Computed values

[SevenNet-l3i5+D3(BJ) (machine-learned potential)] monoclinic Ba5B3O9F (space group Cm): lowest Γ-point phonon frequency excluding acoustic modes (imaginary reported as negative) = 34.02 cm⁻¹
[mBEEF] triclinic AgAu5In4Sb4 (space group P-1): N(E) within ~0.4 eV of E_F = 0.374 states/eV per atom
[SG4] C7H5F2NO (space group P21), at 2 GPa: computed band-gap energy = 3.48 eV
[TM] trigonal Hf2VSSe5 (space group P3m1) (remark: doubtful: it includes the strain energy of another functional's geometry): enthalpy of formation = -1.15 eV atom⁻¹